First-principles data

| Crystal | Symmetry | System | Theory | Result |
|---|---|---|---|---|
| TaWS2Se2 | P3m1, trigonal | - | DFT-LDA | density of electronic states g(E) within roughly 0.4 eV on either side of the Fermi level 0.366 states/eV per atom |
| SrMg5 | P4/mmm, tetragonal | neutral Sr vacancy defect, supercell size: 54 atoms | HSE03 | density of electronic states g(E) within roughly 0.4 eV on either side of the Fermi level 0.456 states/eV per atom |
| La9ScSn2 | P4/mmm, tetragonal | - | DFT-LDA | density of electronic states g(E) within roughly 0.4 eV on either side of the Fermi level 1.233 states/eV per atom |
| Ti2V2GeSi | P4mm, tetragonal | Nb at the vanadium position, 1 out of 8 | hybrid DFT (HSE06) | density of electronic states g(E) within roughly 0.4 eV on either side of the Fermi level 0.412 states/eV per atom |
| AlB2-type ZrB2 | - | Ag at the Zr position, 1 out of 8 | DFT-LDA | density of electronic states g(E) within roughly 0.4 eV on either side of the Fermi level 0.168 states/eV per atom |
| CaPd12Sn3 | P4/mmm, tetragonal | Sb at the Sn position (site 2 of 2), 1 out of 6 | DFT (r2SCAN) | density of electronic states g(E) within roughly 0.4 eV on either side of the Fermi level 0.426 states/eV per atom |
| Sr2Mg2SiGe | P4mm | neutral Sr vacancy (next to 4 Ge, 4 Mg and 1 Si), 24-atom cell | AM05 | density of electronic states g(E) within roughly 0.4 eV on either side of the Fermi level 0.356 states/eV per atom |
| TiRh3 | Pm-3m, cubic | - | r2SCAN-L | density of electronic states g(E) within roughly 0.4 eV on either side of the Fermi level 0.883 states/eV per atom |
| Y4SiSbTe2 | P2/m, monoclinic | - | DFT (PBEsol) | density of electronic states g(E) within roughly 0.4 eV on either side of the Fermi level 0.289 states/eV per atom |
| Cr3Si-type Mo3Si | - | Li at the Si position, 1 out of 8 | hybrid DFT (HSE06) | density of electronic states g(E) within roughly 0.4 eV on either side of the Fermi level 0.375 states/eV per atom |
| AlB2-type CrB2 | - | Re at the Cr position, 1 out of 8 | hybrid DFT (HSE06) | density of electronic states g(E) within roughly 0.4 eV on either side of the Fermi level 0.185 states/eV per atom; spin polarization near the Fermi level 24.42 %; net spin magnetic moment per cell 16.75 Bohr magnetons; maximum local spin moment 2.579 Bohr magnetons |
| Ta3Mo2 | P4/mmm, tetragonal | - | DFT (r2SCAN) | density of electronic states g(E) within roughly 0.4 eV on either side of the Fermi level 0.878 states/eV per atom |
| La2RuPd | Fm-3m | neutral Ru-on-La antisite, 32-atom cell | DFT (r2SCAN) | density of electronic states g(E) within roughly 0.4 eV on either side of the Fermi level 0.638 states/eV per atom |
| TaCr3S8 | R-3m, rhombohedral | - | AM05 | density of electronic states g(E) within roughly 0.4 eV on either side of the Fermi level 0.535 states/eV per atom; spin polarization near the Fermi level 75.42 %; maximum local spin moment 2.576 Bohr magnetons |
| Fe2CoSn | F-43m | neutral Sn-on-Co antisite, 32-atom cell | DFT (r2SCAN) | density of electronic states g(E) within roughly 0.4 eV on either side of the Fermi level 0.562 states/eV per atom; spin polarization near the Fermi level -42.68 %; net spin magnetic moment per cell 48.86 Bohr magnetons; maximum local spin moment 3.020 Bohr magnetons |
| TaPt3Se6Te2 | P3m1, trigonal | Ga at the Pt position (site 1 of 3), 1 out of 9 | DFT-LDA | density of electronic states g(E) within roughly 0.4 eV on either side of the Fermi level 0.389 states/eV per atom |